First-principles data

formula & space group & case & method & theoretical energy gap between occupied and unoccupied states [eV] \\
\hline
GeSb2S2Te2 & R3m & point defect Sn_Ge, 1/4 substitution & HSEsol & 0.127 \\